Formula & Symmetry & System & experimental value & Theory & Result \\
\hline
Cr2SbO6 & P42/mnm & - & - & r2SCAN+U & formation energy -2.0 eV/atom \\
S$_{4}$O$_{4}$ & Immm, #71 & - & - & r2SCAN+rVV10 & density 2.10 g/cm³; energy above competing phases 204 meV/atom; cohesive energy 3.56 eV/atom \\
ferroelectric potassium dihydrogen phosphate & - & - & KH2PO4 (I-42d): optical gap = 7.0 eV (approximate one-photon absorption edge) & HSE & calculated least direct gap 7.42 eV \\
thallium gold oxide TlAuO$_{2}$ & Cmcm, #63 & (0 1 0) surface plane & - & r²SCAN & surface energy 0.2 J/m2 \\
CrMnAsF & Pmmn & - & - & r2SCAN+rVV10 & formation energy -1.1 eV/atom \\
ruthenium iridium oxide Ru$_{2}$IrO$_{7}$ & P2$_{1}$/c, #14 & - & - & r2SCAN+rVV10 & magnetic moment 0.0 μB/atom \\
intermetallic Fe$_{7}$CoRh$_{6}$ & P4/mmm, #123 & - & - & r²SCAN & formation energy -0.2 eV/atom \\
iron iridium silicide Fe$_{3}$Ir$_{4}$Si & R-3m, #166 & - & - & r²SCAN & density 15.06 g/cm³; cohesive energy 6.08 eV/atom; states at Fermi level 0.67 per eV per atom \\
lithium manganese tin oxide Li$_{8}$Mn$_{3}$Sn$_{4}$O$_{15}$ & Cm, #8 & - & - & r2SCAN+U & volume 11 Å³/atom \\
calcium metavanadate & Cmce, #64 & - & - & r2SCAN+rVV10 & shear modulus 27 GPa; Young's modulus 64 GPa \\
scandium silicide Sc$_{2}$Si & P-62m, #189 & - & - & the learned potential PET-MAD, at its own relaxed structure and not DFT's & volume in a learned potential, at its own relaxed structure 20.05 Å³ per atom; formation energy in a learned potential, at its own relaxed structures -0.663 eV per atom; energy above rivals in a learned potential, at its own relaxed structures 73 meV per atom \\
NaSrNbVO$_{6}$ & I4$_{1}$22, #98 & double counting: following, bands: r2scan, kelvin: 600 & - & r2SCAN+DMFT at 600 K & magnetic ions' share of the states at the poorer edge of the gap by DMFT, taken as 0 if there is no gap or a wide band sets it 0.00 % \\
MnCoGa & P-3m1 & (01-12) surface & - & r²SCAN & surface energy 1.6 J/m2 \\
CoWBO$_{6}$ & P321, #150 & - & - & r2SCAN+U & density 6.33 g/cm³; energy above competing phases 101 meV/atom \\
silver cobalt oxide AgCo$_{2}$O$_{4}$ & Pbcm, #57 & - & - & r2SCAN+U & formation energy -0.9 eV/atom \\
calcium silver magnesium oxide CaAg$_{4}$MgO$_{4}$ & P6$_{3}$/mmc, #194 & - & - & r²SCAN & calculated band gap 0.0 eV \\